## GeHf2O6 (space group #21)
DFT (LDA) results
calculated smallest direct gap: 4.310 eV

## PtNi3Si4 (space group Pm), at 5 GPa
DFT (PBE) results
volume: 12.7 Å³ per atom

## Pb3Si (space group P-6m2)
DFT (r2SCAN) results
density of states within about 0.2 eV of the Fermi level: 0.537 states/eV per atom

## ZrNbN2 (space group #164)
LDA (VWN) results
density of states within about 0.4 eV of the Fermi level: 0.403 states/eV per atom